Computed values

Crystal  Symmetry  System  Method  Remark  Ballistic conductance per unit width for a Fermi level shift of -0.2 eV [G₀/nm]  Ballistic conductance per unit width for a Fermi level shift of -0.1 eV [G₀/nm]  Ballistic conductance per unit width for a Fermi level shift of +0.1 eV [G₀/nm]  Ballistic conductance per unit width for a Fermi level shift of +0.2 eV [G₀/nm]
tetragonal Os2Al3 intermetallic  I4/mmm  suspended (001)-oriented film, 1.42 nm in thickness,, 10 atomic layers, both faces Al-terminated and cut 1.26 Å above the next Os layer, 300 K, current along [110]  PBEsol + non-self-consistent spin-orbit coupling on rescaled r2SCAN geometries  not checked against measurements  13.3  10.5  8.05  7.07